First-principles data

the gas-phase dissociative electron attachment e⁻ + Ti(NH2)2(NMe2) → Ti(NH2)(NMe2)⁻ + NH2
functional: ωB97M-V//ωB97X-D3(BJ)
remark: not checked against measurements
thermochemical threshold energy at 0 K: 3.71 eV

a-TiO2 with a surface OH coverage of 4.1 per nm², reaction O-H* + HfCl4 → O-HfCl3* + HCl at a full inhibitor layer of acetylacetone (enol) (bound by Hacac + OH* → C5H7O2* + H2O; 2.0 per nm²), less one molecule per cell,, 1.46 nm² cell
functional: rev-vdW-DF2//r²SCAN+rVV10
remark: not checked against measurements; one patch of a glass that a learned potential made
transition-state energy (relative to the separated reactants): -0.63 eV
activation barrier (from the adsorbed state): 0.72 eV
shift of the transition-state energy by the inhibitor (inhibited less uninhibited surface, each at its best site): 0.54 eV
reaction energy (from the separated reactants to the adsorbed products): -1.20 eV
reaction energy (from the separated reactants to the separated products): -0.84 eV

Al3Ta [I4/mmm], (211) facet, outer planes as cut: Al/Al/Al/Ta at depths of 0.0/0.4/0.8/1.3 Å, axes: 3.8 × 3.8 × 8.6 Å
functional: RPBE//rev-vdW-DF2
remark: not checked against measurements
work function: 4.10 eV
measured: Al3Ta (phase not stated): work function = 3 eV (1500 K, approximate)

InGaZnO4 (R3m) with Si on 25% of the Zn sites (3.1×10²¹ cm⁻³), crystal with Ga and Zn in separate layers, periodic array of neutral dopants, at the undoped r2SCAN lattice, no spin-orbit coupling
functional: LAK on r²SCAN geometries
remark: not checked against measurements
band velocity relative to the undoped band's (corrected for the array's band folding, at the Fermi surface): 0.91
spectral weight kept by the unfolded band (at the Fermi surface): 79 %
share of the band on Si (at the Fermi surface): 1.5 %
share of the band on the replaced atom before doping (at the Fermi surface): 2.0 %

bulk Sc2O3 [Ia-3], etch reaction 1/2 Sc2O3(s) + 3 HCOOH(g) → Sc(HCOO)3(g) + 1.5 H2O(g)
functional: rev-vdW-DF2//r²SCAN+rVV10
remark: only r2SCAN+rVV10 has a lab check's verdict
overall reaction energy per atom removed: 0.73 eV

free pair of neutral neon and rubidium atoms, lowest electronic state found, head-on collision, by centre-of-mass energy
functional: scalar-relativistic ωB97M-V
remark: not checked against measurements
distance of closest approach (at 1 eV): 2.142 Å
distance of closest approach (at 3 eV): 1.862 Å
distance of closest approach (at 10 eV): 1.542 Å
distance of closest approach (at 30 eV): 1.227 Å
distance of closest approach (at 100 eV): 0.906 Å
distance of closest approach (at 300 eV): 0.681 Å

ABC-type thermal ALD process for NbSi2 on Si-terminated NbSi2(10-12) (A = Nb(N(CH3)2)5, B = Si2Cl6, C = H2), doses: 10 Pa for 2 s then 100 Pa for 10 s then 100 Pa for 10 s, with 5 s purges
functional: a mean-field microkinetic model on optB88-vdW//rev-vdW-DF2 (worse than guessing on published processes)
remark: this model missed its lab check; growth from the precursor alone may be false; the model has no sink for the precursor's carbon, so any that stays limits growth; some by-products' volatility is assumed; saturation is unsure, as dense layers rebuild the surface; self-limited growth, with solid C favoured; the precursor alone deposits more if its residues can form a compound
net Nb growth per cycle (400 °C): 0.27 atoms/nm²
net Si growth per cycle (400 °C): 0.50 atoms/nm²

non-crystalline In-Zn oxide of metal composition In:Zn = 1:5, Zn atom (bonded to 4 O; 3.67 Å from the defect) at an O vacancy holding one H (charge +1; as H on metal; the missing O was bonded to 4 Zn; nearest metals Zn at 2.0 Å, Zn at 2.1 Å, Zn at 2.2 Å, Zn at 2.6 Å and Zn at 3.6 Å)
functional: HSE06 on r²SCAN geometries
remark: such values missed their lab check; a learned potential made the glass; includes a lasting rearrangement of the glass; the sign means little, as η is near 1
quadrupole coupling C_Q of ⁶⁷Zn: 19.4 MHz